amorphous InGaZnO4 quenched at 3 K/ps, O atom (bonded to 1 In, 1 Ga and 2 Zn; to 1 In, 1 Ga and 1 Zn without the defect; 3.96 Å from the defect) at interstitial H (charge -1; as H on metal; nearest metals Zn at 1.7 Å, Zn at 1.9 Å, In at 2.2 Å, Ga at 2.7 Å and Ga at 3.1 Å) by LAK on r2SCAN geometries (remark: such values missed their lab check; a learned potential made the glass; usually not the lowest form at this charge; includes a lasting rearrangement of the glass) -> ¹⁷O QCC (C_Q) -2.65 MHz
non-crystalline In–Ga–Zn oxide with [In]:[Ga]:[Zn] = 3:2:1, O atom (bonded to 2 In and 1 Ga; 3.97 Å from the defect) at interstitial H (charge +1; as a hydroxyl; nearest metals Ga at 2.4 Å, In at 2.6 Å, In at 2.9 Å, In at 2.9 Å and In at 3.1 Å) by r2SCAN (remark: such values missed their lab check; a learned potential made the glass; includes a lasting rearrangement of the glass) -> ¹⁷O QCC (C_Q) 5.08 MHz, asymmetry parameter of the nuclear quadrupole interaction 0.26
non-crystalline In–Ga–Zn oxide with [In]:[Ga]:[Zn] = 4:2:3, O atom (bonded to 2 In and 1 Ga; 3.72 Å from the defect) at interstitial H (charge +1; as a hydroxyl; nearest metals Zn at 2.3 Å, In at 2.4 Å, Ga at 2.5 Å, Zn at 2.7 Å and In at 3.0 Å) by r2SCAN (remark: such values missed their lab check; a learned potential made the glass; includes a lasting rearrangement of the glass) -> ¹⁷O QCC (C_Q) 4.06 MHz, asymmetry parameter of the nuclear quadrupole interaction 0.61
amorphous indium zinc oxide with an atomic In:Zn ratio of 1:1, O atom (bonded to 3 In; 3.79 Å from the defect) at an O vacancy holding two H (charge +2; as one H on metal and a hydroxyl; the missing O was bonded to 2 In and 1 Zn; nearest metals Zn at 1.9 Å, In at 2.0 Å, In at 2.3 Å, In at 3.2 Å and In at 3.4 Å) by LAK on r2SCAN geometries (remark: such values missed their lab check; a learned potential made the glass) -> ¹⁷O QCC (C_Q) 4.95 MHz
amorphous In-Ga-Zn oxide (In:Ga:Zn = 1:2:1), O atom (bonded to 2 Ga and 1 Zn; 3.64 Å from the defect) at interstitial H (charge +1; as a hydroxyl; nearest metals Ga at 2.4 Å, Ga at 2.4 Å, Zn at 2.4 Å, Ga at 2.7 Å and Zn at 2.8 Å) by HSE06 on r2SCAN geometries (remark: such values missed their lab check; a learned potential made the glass) -> ¹⁷O QCC (C_Q) 6.24 MHz
non-crystalline In–Ga–Zn oxide with [In]:[Ga]:[Zn] = 2:1:2, O atom (bonded to 2 In and 2 Zn at 1.98 to 2.63 Å), defect-free, quenched sample 2 by r2SCAN with semicore states (remark: such values missed their lab check; a learned potential made the glass) -> ¹⁷O QCC (C_Q) 3.37 MHz
non-crystalline In–Ga–Zn oxide with [In]:[Ga]:[Zn] = 5:1:6, O atom (bonded to 4 In; to 3 In and 1 Ga without the defect; 3.74 Å from the defect) at an O vacancy holding one H (charge -1; as H on metal; the missing O was bonded to 1 In, 1 Ga and 2 Zn; nearest metals Zn at 2.0 Å, In at 2.1 Å, Zn at 2.3 Å, Ga at 2.4 Å and Zn at 2.9 Å) by LAK on r2SCAN geometries (remark: such values missed their lab check; a learned potential made the glass; it may ionize in a larger cell; metals trap two of the electrons, and in HSE06 such forms are almost never as stable as charge +1) -> ¹⁷O QCC (C_Q) -2.06 MHz
am-In2O3, O atom (bonded to 3 In; 3.31 Å from the defect) at interstitial H (charge +1; as a hydroxyl; nearest metals In at 2.7 Å, In at 2.7 Å, In at 2.7 Å, In at 2.8 Å and In at 2.9 Å) by r2SCAN (remark: such values missed their lab check; a learned potential made the glass) -> ¹⁷O QCC (C_Q) 5.15 MHz, asymmetry parameter of the nuclear quadrupole interaction 0.21
amorphous In-Ga-Zn oxide (In:Ga:Zn = 2:1:1), O atom (bonded to 3 In and 1 Ga; 2.72 Å from the defect) at an O vacancy (charge 0; the missing O was bonded to 1 In and 2 Ga; nearest metals Ga at 1.6 Å, Ga at 1.6 Å, In at 2.1 Å, Zn at 3.2 Å and In at 3.2 Å) by LAK on r2SCAN geometries (remark: such values missed their lab check; a learned potential made the glass) -> ¹⁷O QCC (C_Q) -2.33 MHz
amorphous In-Ga-Zn oxide (In:Ga:Zn = 1:3:2), O atom (bonded to 1 In, 1 Ga and 1 Zn; 3.26 Å from the defect) at interstitial H (charge +1; as a hydroxyl; nearest metals Ga at 2.4 Å, Zn at 2.5 Å, Ga at 2.9 Å, In at 3.0 Å and In at 3.0 Å) by LAK on r2SCAN geometries (remark: such values missed their lab check; a learned potential made the glass) -> ¹⁷O QCC (C_Q) 4.22 MHz
non-crystalline In–Ga–Zn oxide with [In]:[Ga]:[Zn] = 1:1:2, O atom (bonded to 1 In, 1 Ga and 2 Zn at 1.89 to 2.12 Å), defect-free, quenched sample 6 by HSE06 on r2SCAN geometries (remark: such values missed their lab check; a learned potential made the glass; the sign means little, as η is near 1) -> ¹⁷O QCC (C_Q) -2.81 MHz
non-crystalline In–Ga–Zn oxide with [In]:[Ga]:[Zn] = 2:2:1, O atom (bonded to 1 In and 2 Ga; 3.00 Å from the defect) at interstitial H (charge -1; as H on metal; nearest metals Zn at 1.7 Å, Ga at 1.7 Å, Ga at 3.1 Å, Ga at 3.4 Å and Zn at 3.5 Å) by HSE06 on r2SCAN geometries (remark: such values missed their lab check; a learned potential made the glass; usually not the lowest form at this charge) -> ¹⁷O QCC (C_Q) 5.58 MHz
non-crystalline In–Ga–Zn oxide with [In]:[Ga]:[Zn] = 10:1:1, O atom (bonded to 3 In and 1 Zn at 1.93 to 2.21 Å), defect-free, quenched sample 2 by HSE06 on r2SCAN geometries (remark: such values missed their lab check; a learned potential made the glass) -> ¹⁷O QCC (C_Q) -2.23 MHz
non-crystalline In–Ga–Zn oxide with [In]:[Ga]:[Zn] = 3:1:2, O atom (bonded to 3 In and 1 Zn at 1.89 to 2.49 Å), defect-free, quenched sample 3 by LAK on r2SCAN geometries (remark: such values missed their lab check; a learned potential made the glass; the sign means little, as η is near 1) -> ¹⁷O QCC (C_Q) 1.39 MHz